Simulation summary

tetragonal NiPdCu4Zn6 in No. 139 | optB88-vdW (remark: doubtful: it includes the strain energy of another functional's geometry) | excess enthalpy over a mechanical mixture of P4/mmm NiCu2Zn3 and P4/mmm PdCu2Zn3 11.38 meV/atom